[PBE+D3] monoclinic In3GaSb4 [Cm], -0.5% biaxial strain in the (001) plane: theoretical band gap Eg = 0.00 eV